Simulation summary

AuSc₂Tl (P4/mmm) | r²SCAN+SOC | DOS near E_F (about ±0.4 eV) 0.765 states/eV per atom
ordered PdAl₀.₅Ga₀.₅ (P4/mmm), superlattice with a 2 + 2 repeat | LDA | DOS near E_F (about ±0.4 eV) 0.330 states/eV per atom
S₂Ta (R3̄m) | MS-B86bl | DOS near E_F (about ±0.4 eV) 0.455 states/eV per atom
Ir4GaSn2Pb (P-6m2), 2 + 2 superlattice | PBEsol | DOS near E_F (about ±0.4 eV) 0.494 states/eV per atom